Compound; Symmetry; System; Method; Remark; Result
GeSSe; P-3m1; -; vdW-DF-cx; -; electronic DOS in a window of about ±0.4 eV centered on the Fermi energy 0.176 states/eV per atom
Ni8Ag2Cu2Sn3Sb; I4/mmm; -; LDA; -; "electronic DOS in a window of about ±0.4 eV centered on the Fermi energy 0.536 states/eV per atom; Ni4AgCuSn2–Ni4AgCuSb2 mixing energy (P4/mmm endmembers as reference) -8.437 meV atom⁻¹"
Au3Cu3Sn5Bi; P3m1; point defect Ag(Au) (site 2 of 3), with 16.7% silver; WC; -; electronic DOS in a window of about ±0.4 eV centered on the Fermi energy 0.376 states/eV per atom
pyrite-type PdSe2; -; point defect S(Se), 1 of 16 replaced; BLYP; -; electronic DOS in a window of about ±0.4 eV centered on the Fermi energy 0.566 states/eV per atom
Ta3NbSi4C8; P3m1; -; SCAN; -; electronic DOS in a window of about ±0.4 eV centered on the Fermi energy 0.220 states/eV per atom
Ta4Co6RhCu; Cm; -; GGA-PBEsol; -; "electronic DOS in a window of about ±0.4 eV centered on the Fermi energy 1.273 states/eV per atom; spin polarization around the Fermi energy -8.01 %; maximum atom-resolved spin moment 0.883 Bohr magnetons"
CoPt3Cu2; P3m1; point defect Ir(Pt) (next to 3 Co and 9 Pt), with 16.7% iridium; GGA-PBE; -; "electronic DOS in a window of about ±0.4 eV centered on the Fermi energy 0.827 states/eV per atom; spin polarization around the Fermi energy -23.53 %; total magnetization of the cell 4.123 Bohr magnetons; maximum atom-resolved spin moment 1.883 Bohr magnetons"
HfZrS3Te; P3m1; point defect Nb(Hf), 1 of 4 replaced; PBE+D3(BJ); doubtful; electronic DOS in a window of about ±0.4 eV centered on the Fermi energy 0.332 states/eV per atom